Simulation summary

At the r2SCAN meta-GGA level, monoclinic Sr₃MgGe₂O₈ (C2/c, monoclinic) shows a G of 54.6 GPa and a Young's modulus of elasticity of 138 GPa.

According to a model fitted to full electron-phonon transport (PBEsol, on bands fitted to HSE06's), tetragonal Al₅AsP₄ (I-4, tetragonal) (carriers: electrons) has an n-type PF_max (averaged over directions, model fitted to full electron-phonon matrix elements) of 38 μW/(cm K²).

At the r2SCAN+U level, orthorhombic Na₂PbNiO₄ (Pbcm, orthorhombic) shows a magnetization M of 0.00 μB/atom.

According to Boltzmann transport at a constant relaxation time (r2SCAN's bands fitted to HSE06's, with spin-orbit coupling), rhombohedral KTl₆In₇S₁₄ (R-3, rhombohedral) (temperature: 600, bands: hse06, doping: 19) has a Seebeck coefficient at 600 K and a hole concentration of 10¹⁹ cm⁻³ in the constant relaxation time approximation of 361 μV/K, a conductivity mass of holes (p = 10¹⁹ cm⁻³, T = 600 K) of 0.52 m0, a complexity factor at 600 K under 10¹⁹ cm⁻³ hole doping of 2.0, a power factor S²σ at optimal hole doping at 600 K for a relaxation time of 10 fs of 15.1 μW/(cm K²), a doping-optimized p-type power factor along the most favorable axis at 600 K for a 10 fs scattering time of 30.9 μW/(cm K²) and a p-type PF_best/PF_worst at 600 K and the optimal doping for the best axis of 4.3.

According to the Bethe-Salpeter equation (on r2SCAN's bands), NaTaSiO5 (C2/c) has a BSE binding energy of the lowest singlet exciton of 1.140 eV, an energy of the first bright exciton relative to the lowest singlet exciton of 126 meV, an energy spacing from the lowest singlet exciton (S_1) to the first nondark one of 126 meV, a total oscillator strength per unit volume of the lowest-energy bright exciton of 1.39 per nm³, an oscillator strength of the first bright exciton along its strongest polarization direction of 4.2 per nm³ and a singlet–triplet exchange splitting of the lowest exciton of 267.8 meV.

At the r2SCAN, on the structure from r2SCAN level, triclinic NaAsP₂O₇ (P1, triclinic) shows an electronic contribution to the dielectric constant (r2SCAN) of 2.97.

At the r2SCAN+rVV10 level, monoclinic BaSe₂ (barium diselenide) (C2/c, monoclinic) shows a G of 12 GPa and a Young's modulus of elasticity of 32 GPa.

At the r2SCAN meta-GGA level, hexagonal DyNi₄B (P6/mmm, hexagonal) (remark: 4f moments left out) shows a magnetization M of 0.00 μB/atom. Experiment gives it a saturation moment per atom of 1.37 μB.